{"compound": "Ru2P", "space_group": "No. 62", "system": "after r2SCAN structural relaxation, unit cell with b < a < c", "method": "HSE06 hybrid DFT", "ρλ along the a axis at constant λ [×10⁻¹⁶ Ω m²]": 21.6, "product of bulk resistivity and electron mean free path for current along b, with constant mean free path [×10⁻¹⁶ Ω m²]": 43.0, "(ρ₀λ)_c, constant mean free path [×10⁻¹⁶ Ω m²]": 25.0, "ρλ product (constant mean free path, from the direction-averaged conductivity) [×10⁻¹⁶ Ω m²]": 27.4}
{"compound": "ZrCo6Ge6", "space_group": "No. 191", "system": "r2SCAN-relaxed structure", "method": "DFT (PBEsol)", "ρλ along the a axis at constant λ [×10⁻¹⁶ Ω m²]": 33.1, "(ρ₀λ)_c, constant mean free path [×10⁻¹⁶ Ω m²]": 7.68, "ρλ product (constant mean free path, from the direction-averaged conductivity) [×10⁻¹⁶ Ω m²]": 15.7}